Calculated properties

GGA-PBEsol gives AgPd2Sc2 [P4/mbm, no. 127] (remark: doubtful) a near-Fermi-level density of states (DOS, window half-width ≈ 0.2 eV) of 0.850 states/eV per atom.

r²SCAN predicts that C2FSc4(11-20) [R-3m, no. 166] (film thickness 6.6 Å) has a near-Fermi-level density of states (DOS, window half-width ≈ 0.2 eV) of 0.593 states/eV per atom.

HSE12s predicts that a neutral H interstitial in MgZr9In2 [P4/mmm] (24-atom cell) has a near-Fermi-level density of states (DOS, window half-width ≈ 0.4 eV) of 0.738 states/eV per atom.

r²SCAN gives AsBiNb2Sc2 [Cmcm, no. 63] an atomic volume of 20.4 Å³/atom.

HSE predicts that BaLaPd2Sb2 [P-3m1] (remark: doubtful: it includes the strain energy of another functional's geometry) has a formation energy of -1.26 eV per atom.

PBEsol+D3(BJ) predicts that substitutional Se on the As site (SeAs) in SC16 AsGa [Pa-3, no. 205] (1 of 16 replaced) has a computed HOMO-LUMO gap of 0.000 eV.

HSE gives Pd4RhZn5 [P4/mmm, no. 123] (remark: doubtful: it includes the strain energy of another functional's geometry) a formation energy of -0.71 eV per atom.

EV93 gives a neutral Sr-on-Ti antisite in Sr2TiTaO6 [Fm-3m] (40-atom cell) a near-Fermi-level density of states (DOS, window half-width ≈ 0.4 eV) of 0.129 states/eV per atom.

HSE predicts that La substituting for Ba in Ba3SrAs [R-3m] (1 in 21) (remark: doubtful: it includes the strain energy of another functional's geometry) has a substitutional energy of 0.16 eV.

PET-OMAD-S (machine-learned potential) predicts that a neutral C vacancy (site 3 of 3) in Zr8C3N5 [Cm] (48-atom cell, from the pure elements) has an energy of formation of 1.47 eV.

HSE12s predicts that ordered Cd0.5Zn0.5S(1 1 0) [I-42d, no. 122] (film thickness 6.0 Å) has an E_vac − E_VBM of 6.67 eV.

r²SCAN predicts that Al4Sb3P [P-43m] (remark: doubtful) has a mean high-frequency relative permittivity of 9.635 and a directionally averaged long-wavelength refractive index of 3.104.

r2SCAN+rVV10 predicts that a neutral vacancy on the Pt sublattice (VPt) (site 1 of 4) in ordered PtS1.25Te0.75 [Pm, no. 6] (24-atom simulation cell) has an average nearest-neighbor outward relaxation at the defect site of -0.051 Å and a largest atomic shift in the host crystal of 0.652 Å.

HSE gives BaO6PbSnTi [Pmmm, no. 47] a formation energy of -2.34 eV per atom.

HSE gives Au substituting for Sn in α-PbO2-type SnO2 [Pbcn] (12.5% Au) a unit cell dimension a of 4.698 Å, a b lattice parameter of 5.698 Å, a cell parameter along the c axis of 5.287 Å, a mean dopant–neighbour distance over the 6 closest atoms of 2.075 Å and a per-atom volume change ΔV/V_0 of -0.033 %.

r²SCAN predicts that Ni4Pt3 [Immm, no. 71] has an atomic volume of 12.8 Å³/atom.

MS1 predicts that Co2NiPt(1 0 0) [I4/mmm, no. 139] (film thickness 7.2 Å) has an E_vac − E_F of 4.76 eV.

HSE predicts that substitutional Rh on the Ir site (RhIr) in Ir3Y2Zn [R-3m, no. 166] (1 of 12 replaced) has a near-Fermi-level density of states (DOS, window half-width ≈ 0.4 eV) of 0.502 states/eV per atom.

HSEsol gives substitutional S on the F site (SF) in PbFCl-type BaFI (1 of 8 replaced) a computed largest spacing between adjacent energy levels near the Fermi level of 3.175 eV, a computed HOMO-LUMO gap of 0.746 eV, a net μ_spin per cell of 1 Bohr magnetons and a largest on-site spin moment of 0.406 Bohr magnetons.

r²SCAN predicts that PbCd3S4 [Cm] has a hole conductivity effective mass (directional harmonic mean) of 0.924 m₀, a G_Hill of 11.87 GPa, a Young's modulus (Voigt–Reuss–Hill average) of 32.15 GPa, a polycrystalline Poisson's ratio ν (Hill average) of 0.354, a longitudinal acoustic velocity (polycrystalline average) of 3.131 km/s and a polycrystalline transverse sound velocity of 1.489 km/s.

GGA-PBEsol predicts that NbSi6Ti2 [C222, no. 21] has an elastic-constant Debye temperature T_D of 738.2 K.

r2SCAN+D3(BJ)-ATM predicts that BaAu6Ge [R-3m] has a formation energy of -0.31 eV per atom.

r²SCAN predicts that a neutral native La interstitial (La_i) in AuInLa3Mg2Pt2 [Amm2, no. 38] (36-site supercell, all Δμ = 0 relative to the elemental phases) has an energy of formation of 3.04 eV.

r²SCAN predicts that CCaFO3Rb(11-20) [P-6m2, no. 187] (film thickness 12.8 Å) has an E_surf of 0.49 J/m².

PBEsol+D3(BJ) gives a neutral vacancy on the H sublattice (VH) (site 1 of 2) in H3I3N2 [P2_1/m, no. 11] (32-site supercell, all Δμ = 0 relative to the elemental phases) (remark: doubtful: it includes the strain energy of another functional's geometry) an energy of formation of 2.52 eV.

HSE predicts that substitutional vanadium on the Cr site (6-fold site) in AgCr3O8 [P-1, no. 2] (1 of 9 replaced) has a unit cell dimension a of 5.101 Å, a b lattice parameter of 5.103 Å, a cell parameter along the c axis of 7.235 Å, a mean dopant–neighbour distance over the 6 closest atoms of 1.980 Å and a per-atom volume change ΔV/V_0 of 0.881 %.

r²SCAN gives Ag2Cr2S6Sb [C2/m, no. 12] a K_0 of 54 GPa.

GGA-PBEsol predicts that TiCu7Al5 [C2] has a near-Fermi-level density of states (DOS, window half-width ≈ 0.4 eV) of 0.372 states/eV per atom.

r²SCAN gives SrNi4SbAs2 [P4/mmm] a unit cell dimension a of 3.945 Å and a cell parameter along the c axis of 9.081 Å.

PET-OMAD-S (machine-learned potential) predicts that HfNbSi2TaW [Cm, no. 8] has a G_Hill of 85.24 GPa, a Young's modulus (Voigt–Reuss–Hill average) of 220.9 GPa, a mixing energy relative to HfTa2WSi2 and HfNb2WSi2 in the Fmm2 structure of 0.101 meV atom⁻¹, a polycrystalline Poisson's ratio ν (Hill average) of 0.296, a longitudinal acoustic velocity (polycrystalline average) of 4.949 km/s and a polycrystalline transverse sound velocity of 2.665 km/s.

HSE gives GeHfN2O [Cm, no. 8] a unit cell dimension a of 3.227 Å, a b lattice parameter of 5.391 Å and a cell parameter along the c axis of 5.902 Å.

HSE gives substitutional Ti on the Pd site (TiPd) (site 2 of 2) in TiAl3-type InPd3 (1 of 24 replaced) a near-Fermi-level density of states (DOS, window half-width ≈ 0.4 eV) of 0.312 states/eV per atom.